DFT results

We ran rev-vdW-DF2 on CH₃C(C)CH₃(ads) → CH₃C(C)CH₂(ads) + H(ads) on the Ru(101̄1) surface (remark: this method missed its lab check) and found that its intrinsic activation energy of the surface step, from the adsorbed reactant is 0.28 eV. When the *AlH(N(CH₃)₃) → *Al(N(CH₃)₃) + *H step on molybdenum (110) is calculated with rev-vdW-DF2 (remark: this method missed its lab check), the intrinsic activation energy of the surface step, from the adsorbed reactant is 0.04 eV.